Computed values

alpha-Al2O3 (R-3c), Hf on Al's site next to interstitial O, charge 0, spin 1/2, about C1 symmetry, nucleus: Al with 6 O at 1.83 to 2.03 Å, 1.91 Å from the atom with the most spin / PBEsol on HSE06 geometries (remark: this charge is never the stable one; the isotropic part lacks core polarization) / ²⁷Al isotropic hyperfine coupling constant -10.9 MHz / ²⁷Al dipolar hyperfine coupling b (A∥ = a_iso + 2b) 0.84 MHz
gaseous Y(NH2)(OiPr)2, name: amidodiisopropoxoyttrium / G0W0@ωB97X-D3(BJ)//ωB97X-D3(BJ) (remark: not checked against measurements) / binding energy of occupied level 19 counted down from the HOMO, degenerate levels counted once 32.4 eV
Si0.5Ge0.5(100)-(2×1), with one H on each dimer atom, etch step (*Si)GeH3 → *SiH + GeH2(g) (GeH2 leaving; once the site has reacted with 2 H2), at the Ge that starts bonded to H at 1.53, H at 1.53, H at 1.54 and Si at 2.40 Å, whose 1.53 Å bond breaks, whose 2.40 Å bond breaks, 1.22 nm² cell / r2SCAN+rVV10 (remark: this method missed its lab check on barriers; a lower path may exist; one random arrangement of the alloy; the products lie above the transition state; the saddle covers only part of the step) / activation barrier 1.39 eV / effective activation energy Ea,eff (largest rise from any state to any subsequent state, desorption included) 2.00 eV
otherwise Cl-covered Ge(001) with a (2×1) reconstruction, reaction CH3* + H* → CH4(g) (recombinative desorption) at the two atoms of one dimer (Ge-CH3 and Sn-H), 2.56 nm² cell / HSE06-D3(BJ)//r2SCAN+rVV10 (remark: r2SCAN+rVV10 missed its lab check on barriers; the surface rearranged as it relaxed) / reaction barrier 1.94 eV / backward barrier from the adsorbed products 1.54 eV
(10-10) surface of AlN with one NH2 group bonded to each outermost aluminum and one hydrogen atom to each outermost nitrogen, band of the rock of CH3 bonded to C (mixed with the rock of CH3 bonded to N; the higher in wavenumber of 2 such; 2 modes per cell) at the reacting site after the step N-H* + Hf(NEtMe)4 → N-Hf(NEtMe)3* + HNEtMe, 0.9 nm² cell / PBEsol (remark: not checked against measurements; the product may have lower forms; rough, from few k-points) / infrared band strength per cell, summed over the two in-plane axes 75 km/mol
AlEt3 adsorbed on hydroxylated monoclinic HfO2(001), with 7.6 bridging OH per nm², coverage 0.95 per nm², intact / rev-vdW-DF2//r2SCAN+rVV10 (remark: not checked against measurements; counts from the monomer, though the vapour can be largely dimers) / ΔE_ads (negative means binding) -1.62 eV
orthorhombic Hf0.5Zr0.5O2 MIM structure (W(001) electrodes, O excess of 6.0 atoms/nm²), O vacancy (1.4 Å outside the electrode's outer plane that the polarization points away from; nearest its centre are O at 0.1 Å, W at 2.1 Å and Hf at 2.1 Å) in a stack / PBEsol on r2SCAN geometries (remark: atoms' shifts narrowly missed their lab check; one small model of the interface; the stack has a lower, rebuilt form; atoms move off their sites; the defect has rebonded away from its first site) / change in initial-state O 1s binding energy caused by the defect at one atom 0.1 Å from its centre 0.48 eV / defect-induced ΔEB(W 4f) (initial state, averaged over 2 atoms 2.1 Å from the defect center) -0.01 eV / change in initial-state Hf 4f binding energy caused by the defect at one atom 2.1 Å from its centre -0.06 eV / change in initial-state O 1s binding energy caused by the defect at one atom 2.6 Å from its centre 0.71 eV / change in initial-state O 1s binding energy caused by the defect at one atom 2.9 Å from its centre 0.08 eV / change in initial-state O 1s binding energy caused by the defect at one atom 3.0 Å from its centre 0.02 eV
uncovered (111) face of gold, Cl atom (bonded to 3 Au of the surface) of the adsorbed product of the step MoO2Cl2 → MoO2Cl* + Cl*, coverage 0.86 per nm² / r2SCAN+rVV10 (remark: the real surface's full reconstruction is left out; the product may have lower forms) / interatomic distance of the Cl-Au bond (adsorbate to substrate) 2.62 Å / vertical position with respect to the top non-H surface atom prior to adsorption 1.8 Å
surface obtained by adding 1.5 O atoms per nm² to bare Cu(111), recoil ejection of Cu from the surface, kick along the outward normal to the Cu atom, which has 9 Cu-Cu and 1 Cu-O bonds to the surface and lies 1.09 Å below the highest atom, 0.66 nm² cell at 0 K, one trajectory after a recoil of 6.243 eV / r2SCAN molecular dynamics / restoring force on the copper atom at t = 114.45 fs 1.70 eV/Å / restoring force on the copper atom at t = 156.45 fs 0.50 eV/Å
reaction AlH3(N(CH3)3)* → AlH2(N(CH3)3)* + H* on Al/Ni-terminated NiAl(110) precovered with 0.6 iPr-amd per nm², 1.64 nm² cell, iPr-amd: N,N'-diisopropylacetamidinate / harmonic transition-state theory on r2SCAN+rVV10//rev-vdW-DF2 (remark: the same calculation in rev-vdW-DF2 missed its lab check on clean surfaces' barriers; may be too fast, as any rise to the separated fragments isn't counted) / log10 of the rate constant of the forward reaction in s⁻¹ at 200 °C 12.7 / log10 of the rate constant of the forward reaction in s⁻¹ at 300 °C 12.8 / log10 of the rate constant of the forward reaction in s⁻¹ at 400 °C 12.8 / log10 γ (reaction probability per gas-phase collision with the surface, no blocking by the layer, 300 °C) 0.0
amorphous InGaZnO4 with 6.9 OH/nm², band of the C-C stretch of CH3 bonded to C (mixed with the rock of CH3 bonded to C; the 2nd highest in wavenumber of 4 such; one mode per cell) at the reacting site before the step O-SiH2(NHtBu)* + H2O → O-SiH2(OH)* + tBuNH2 (earlier: SiH2(NHtBu)2 binds at O-H and loses NHtBu as tBuNH2), 1.2 nm² cell / r2SCAN+rVV10 (remark: not checked against measurements; one small patch, and a learned potential made the glass) / IIR per cell (E ⊥ surface) 0.1 km/mol
amorphous In-Ga-Zn oxide (In:Ga:Zn = 4:1:1), O atom (bonded to 2 In and 1 Ga; 3.64 Å from the defect) at an O vacancy (charge 0; the missing O was bonded to 4 In; nearest metals In at 1.9 Å, In at 2.2 Å, In at 2.3 Å, In at 2.7 Å and In at 3.9 Å) / HSE06 on r2SCAN geometries (remark: such values missed their lab check; a learned potential made the glass) / ¹⁷O NMR quadrupolar coupling parameter C_Q 6.28 MHz
α-cristobalite SiO2(101) with 4.9 single silanols per nm², band of the O-C stretch of CH bonded to two C and O (mixed with the Si-O stretch of OH bonded to Si; the lower in wavenumber of 2 such; one mode per cell) at the reacting site after the step O-SiMe3* + [AlMe2(OiPr)]2 → O-Al2Me3(OiPr)2* + SiMe4 (earlier: SiMe3(NMe2) binds at O-H and loses NMe2 as HNMe2), 1.6 nm² cell / rev-vdW-DF2 (remark: not checked against measurements; the product may have lower forms) / IIR per cell (E ⊥ surface) 1.3 km/mol
vacancy on the Ga site near the interface of Si3N4 on both polar surfaces of Al0.25Ga0.75N, 3.2 Å into the Al0.25Ga0.75N from interface 1, the metal face, (0001), of Al0.25Ga0.75N against Si3N4 / HISS (remark: one site in one model; a metastable level in HSE06; a broken-symmetry spin state; the same calculation in HSE06 missed its lab check) / energy of the +1/0 transition level relative to the valence-band edge of Al0.25Ga0.75N 1.48 eV
sublimation Ti2(C7H17N2O)4O2(s) → Ti2(C7H17N2O)4O2(g) (C7H17N2O has SMILES CN(C)CC([O-])CN(C)C), molecular crystal, space group C2/c, 2 formula units per primitive cell, an ordered model of a disordered crystal / r2SCAN+rVV10//rev-vdW-DF2 (remark: the same calculation in rev-vdW-DF2 missed its lab check on differences between like compounds) / electronic energy change on sublimation (no vibrational terms) 206.3 kJ mol⁻¹ / heat of sublimation at 298 K (approximated as static energy − 2RT) 201.3 kJ mol⁻¹
a 3-layer stack of α-In2Se3-type Ga2Se3 (fourfold side down) in AbBcA BaAcB AbBcA stacking, sites lettered from the bottom, anions in capitals / optB86b-vdW (remark: not checked against measurements; rough, as the gap is nearly or fully closed; sensitive to the choice of valence shells) / binding energy per pair of adjacent layers 20.44 meV Å⁻²
epitaxial Al0.25Ga0.75N constrained to the in-plane lattice of its GaN(0001) substrate, Ga atom (bonded to 3 N at 1.94 Å; 2.0 Å from the defect's centre; 1.0 Å into the Al0.25Ga0.75N from the interface at the N face (000-1) of GaN) at an N vacancy (charge +1; 1.6 Å into the Al0.25Ga0.75N from the interface at the N face (000-1) of GaN) in a stack / PBEsol ΔSCF on HSE06 geometries (remark: atoms' shifts narrowly missed their lab check; one small model of the interface; the alloy is an ordered stand-in) / Ga 2p core-level shift relative to the same atom in the defect-free structure 0.47 eV / initial-state Ga 2p binding energy shift relative to the same atom in the defect-free structure 0.87 eV / final-state term of ΔEB(Ga 2p) relative to the same atom in the defect-free model -0.40 eV
Ta (No. 229), Y on Ta's site at the 1/2⟨111⟩ edge dislocation, Burgers vector 1/2⟨111⟩, line along ⟨112⟩, glide plane (110), one defect per 8.0 Å of line / RPBE on PBEsol geometries (remark: the same calculation in r2SCAN missed its lab check) / dislocation binding energy Eb (Eb > 0 means attraction) 1.19 eV
3C-SiC (F-43m) with Ti on 3.12% of the C sites (1.5×10²¹ cm⁻³), periodic array of neutral dopants, at the undoped r2SCAN lattice, site symmetry 3m, no spin-orbit coupling / HSE06 on r2SCAN geometries (remark: not checked against measurements) / theoretical mean energy of the third-lowest impurity band in the gap (above the valence band edge) 2.03 eV / theoretical bottom of the third-lowest impurity band in the gap (above the valence band edge) 1.68 eV / theoretical top of the third-lowest impurity band in the gap (above the valence band edge) 2.10 eV / filling of the third-lowest impurity band in the gap 100 % / share on Ti of the third-lowest impurity band in the gap 43 % / share on Ti's neighbors of the third-lowest impurity band in the gap 23 %
the product complex of the gas-phase protolysis Sn(N(CH3)2)4 + HCOOH → Sn(N(CH3)2)3(HCOO) + HN(CH3)2, singlet / ωB97M-V//ωB97X-D3(BJ) (remark: not checked against measurements) / ΔH_298 with respect to the isolated reactants -116.6 kJ mol⁻¹
amorphous In-Ga-Zn oxide (In:Ga:Zn = 4:2:3), O atom (neighbours Zn at 1.92 Å (which has 3 O), Ga at 2.10 Å (5 O), In at 2.10 Å (5 O), In at 2.58 Å (6 O); 3.3 Å from the defect) at an O vacancy (charge 0; the missing O was bonded to 1 In, 1 Ga and 1 Zn; nearest metals Ga at 1.5 Å, In at 1.7 Å, Zn at 2.3 Å, In at 3.2 Å and Zn at 3.4 Å), 1 eV broadening, energy scale calibrated to ZnO's measured peak / r2SCAN with a full core hole (remark: such values missed their lab check; a learned potential made the glass) / O K-edge XANES onset energy at σ = 0.25 Mb 531.58 eV / intensity-weighted mean energy of the O K-edge absorption (528–548 eV) 538.18 eV / O K-edge XAS peak position (1st of 3 peaks) 533.1 eV / energy of the 2nd of 3 peaks in the O K-edge XANES 536.4 eV / E_peak (O K-edge absorption, peak 3 of 3) 540.2 eV
bare (0001)-oriented β-Si3N4 surface, N atom (in C11H22HfN3; bonded to 2 C and Hf) of reacted HfCp(NMe2)3 (split into C11H22HfN3 (on N and Si) and H (on N)), coverage 0.67 per nm² / PBEsol ΔSCF on r2SCAN+rVV10 geometries (remark: not checked against measurements; the surface is metastable, as it has a lower form; other products may be lower) / N 1s CLS referenced to N bonded to 2 C and Hf in free CpHf(NMe2)3, average of 3 like atoms 1.04 eV
unmodified ZrN (100) surface, ordered monolayer of the amine C4H11N (R-NH2 → RNH2*, R = butyl), 3.82 molecules per nm², 2 per cell / rev-vdW-DF2 / N_gauche in the tails 0 per cell / ⟨N_bonds⟩ (molecule–surface) 1 per molecule / average N–Zr bond length (molecule–surface) 2.46 Å
C-type Y2O3, Cl_i diffusion, path: the lowest for long-range travel, charge +1 / PBEsol (remark: a rival form or path lies close; not checked against measurements) / ΔP_min, lowest principal value of the transition-state elastic dipole tensor less the orientational average of the ground-state one (P > 0 for expansion) -5.8 eV / second-largest eigenvalue of the migration dipole tensor P_sad − ⟨Pgs⟩, ground state averaged over its orientations, positive sign for dilation -1.9 eV / ΔP_max, largest principal elastic dipole of the transition state after subtracting the orientation-averaged ground-state dipole (positive for dilatation of the crystal) 2.8 eV